Computed values

With transition-state theory on ωB97M-V//r2SCAN+rVV10, we obtain for the reaction [C4H10O3P]* + Ru(dmbd)(CO)3 → [C4H10O3P]Ru(dmbd)(CO)2* + CO (Ru(dmbd)(CO)3 = tricarbonyl(2,3-dimethylbutadiene)ruthenium) at a full inhibitor layer of butylphosphonic acid (bound by BuPO3H2 + OH* → PC4H10O3* + H2O; 3.4 per nm²), less one molecule per cell, on amorphous SiO<sub>2</sub> surface bearing 4.1 OH groups per nm² (in-plane cell area 1.45 nm², pressure of the gas 10 Pa) (remark: not checked against measurements; one patch of a glass that a learned potential made; the reference layer relaxed to a lower form; the slab has a lower form; with estimated vibrations) an activation energy from the local Arrhenius slope for gaseous product desorption at 250 °C of 0.16 eV and a lg(k<sub>des</sub>/s⁻¹) for gaseous product desorption, T = 250 °C of 11.5.